DFT results

formula; space group; system; theory; remark; result
magnesium aluminate spinel; Fd-3m; Bi_Mg defect, substitution level 1/8; optB88-vdW; -; "total spin moment per cell 0.999 μB; largest local magnetic moment (spin contribution) 0.296 μB"
BaSrPt; F-43m; Cu_Pt defect, substitution level 1/8; r2SCAN; doubtful; "total spin moment per cell 0.500 μB; largest local magnetic moment (spin contribution) 0.058 μB"
In5GaP2As4; P3m1; Si_Ga defect, substitution level 1/4; r2SCAN; doubtful: the moment doesn't fit the electron count, so bands are partly filled on this k-mesh; "total spin moment per cell 0.556 μB; largest local magnetic moment (spin contribution) 0.095 μB"
K3AlO3; C2/m; Pb_Al defect, substitution level 1/4; PBEsol; -; "total spin moment per cell 1 μB; largest local magnetic moment (spin contribution) 0.221 μB"
rocksalt zinc oxide; -; Na_Zn defect, substitution level 1/27; PBE0-1/3; doubtful; total spin moment per cell 1 μB
ScBi2S4Br; C2/m; neutral S-on-Bi antisite, 48-atom cell; LDA; doubtful; "total spin moment per cell 0.000 μB; largest local magnetic moment (spin contribution) 0.000 μB"
K3TcC4N4O2; P-1; neutral V_K defect (6-fold site), calculated in a cell of 28 atoms; r2SCAN; -; "total spin moment per cell 1 μB; largest local magnetic moment (spin contribution) 0.283 μB"
YbBO3; R-3c; neutral B vacancy, 40-atom cell; r2SCAN+SOC; "4f levels left out; 4f moments left out"; "total spin moment per cell 2.999 μB; largest local magnetic moment (spin contribution) 0.742 μB; maximum on-site orbital magnetic moment (absolute value) 0.002 μB"
Cd2ZnTe3; P1; V substituting for Zn (site 2 of 2), 1 in 4; r2SCAN; -; "total spin moment per cell 3 μB; largest local magnetic moment (spin contribution) 2.668 μB"
orthorhombic potassium manganese fluoride; Pnma; O_F defect (3-fold site), 4.17% O substitution; r2SCAN; not the ground state; "total spin moment per cell 39 μB; largest local magnetic moment (spin contribution) 4.393 μB"
HfO2 (hafnium oxide); Pca21; Br_O defect (3-fold site), substitution level 1/16; r2SCAN; -; "total spin moment per cell 1 μB; largest local magnetic moment (spin contribution) 0.190 μB"
chalcopyrite cadmium tin phosphide; -; Ca_Sn defect, substitution level 1/10; r2SCAN+rVV10; doubtful: the moment doesn't fit the electron count, so bands are partly filled on this k-mesh; "total spin moment per cell 1.181 μB; largest local magnetic moment (spin contribution) 0.095 μB"
RbGdTe4; P4/nbm; Sr substituting for Gd, 1 in 4; HSE06; doubtful; "total spin moment per cell 21 μB; largest local magnetic moment (spin contribution) 6.904 μB"
wolframite-type ScNbO4; P2/c; Au substituting for Sc, 1 in 4; LDA; doubtful: the moment doesn't fit the electron count, so bands are partly filled on this k-mesh; "total spin moment per cell 1.542 μB; largest local magnetic moment (spin contribution) 0.626 μB"
SrNb2O6; C2/m; Cl substituting for O (site 1 of 3), 1 in 18; PBEsol; -; total spin moment per cell 1 μB
CuSiO3 (copper metasilicate); Pmma; C_O defect (2-fold site), substitution level 1/24; TM; "not the ground state; doubtful: the moment doesn't fit the electron count, so bands are partly filled on this k-mesh"; "total spin moment per cell 8.49 μB; largest local magnetic moment (spin contribution) 0.724 μB"
Ca4Al6O13; I-43m; Ti substituting for Ca, 1 in 8; TASK; -; "total spin moment per cell 2 μB; largest local magnetic moment (spin contribution) 1.735 μB"
Gd3Au3Bi4; I-43d; Si_Bi defect, substitution level 1/16; r2SCAN; -; "total spin moment per cell 85 μB; largest local magnetic moment (spin contribution) 7.089 μB"
Rb2KMnF6; I4/m; neutral V_F defect (4-fold site), calculated in a cell of 30 atoms; r2SCAN; -; "total spin moment per cell 13 μB; largest local magnetic moment (spin contribution) 4.253 μB"
α-Y2NCl3; -; S_Cl defect (3-fold site), substitution level 1/12; r2SCAN+D3(BJ)-ATM; -; "total spin moment per cell 1 μB; largest local magnetic moment (spin contribution) 0.703 μB"
W2TiVO8; Pmm2; neutral v_O defect (next to 1 V and 2 W), calculated in a cell of 24 atoms; HSEsol; -; "total spin moment per cell 6 μB; largest local magnetic moment (spin contribution) 1.498 μB"
CsLi2BiBr6; R-3; Ge_Bi defect, substitution level 1/4; BLYP; -; "total spin moment per cell 0.999 μB; largest local magnetic moment (spin contribution) 0.214 μB"
Ba5Ta4O15; P-3m1; Mn substituting for Ta (3-fold site), 1 in 4; HSE06; -; "total spin moment per cell 2 μB; largest local magnetic moment (spin contribution) 2.319 μB"
open-framework silicon (Si24); -; Zn_Si defect (site 1 of 3), substitution level 1/60; r2SCAN; doubtful: the moment doesn't fit the electron count, so bands are partly filled on this k-mesh; "total spin moment per cell 1 μB; largest local magnetic moment (spin contribution) 0.233 μB"
CaBiO3; R3; Na substituting for Ca (site 2 of 2), 25% Na; LDA; doubtful: the moment doesn't fit the electron count, so bands are partly filled on this k-mesh; "total spin moment per cell 0.878 μB; largest local magnetic moment (spin contribution) 0.128 μB"
wurtzite InN; P63mc; neutral In vacancy, 36-atom cell; r2SCAN+rVV10; -; "total spin moment per cell 3.074 μB; largest local magnetic moment (spin contribution) 0.538 μB"
SrSi7P10; P1; Ge substituting for P (site 3 of 10), 1 in 20; r2SCAN+D3(BJ)-ATM; -; "total spin moment per cell 1 μB; largest local magnetic moment (spin contribution) 0.246 μB"
K4Ru2OCl10 (potassium μ-oxo-bis(pentachlororuthenate(IV))); I4/mmm; Te_Cl defect (1-fold site), substitution level 1/20; BEEF-vdW; -; "total spin moment per cell 1 μB; largest local magnetic moment (spin contribution) 0.750 μB"
InGa3Al2As6; P1; neutral As_i defect, calculated in a cell of 24 atoms; LDA; doubtful; "total spin moment per cell 0.000 μB; largest local magnetic moment (spin contribution) 0.000 μB"
Cs2NaAlF6; Fm-3m; neutral V_F defect, calculated in a cell of 40 atoms; PBEsol; -; "total spin moment per cell 1 μB; largest local magnetic moment (spin contribution) 0.055 μB"
MnS (manganese sulfide); Cmc21; Sb_S defect, substitution level 1/16; optPBE-vdW; doubtful; "total spin moment per cell 0.303 μB; largest local magnetic moment (spin contribution) 3.816 μB"
WMo2Se2Te4; P-6m2; P_Te defect (site 2 of 2), substitution level 1/16; TM; doubtful; "total spin moment per cell 0.121 μB; largest local magnetic moment (spin contribution) 0.017 μB"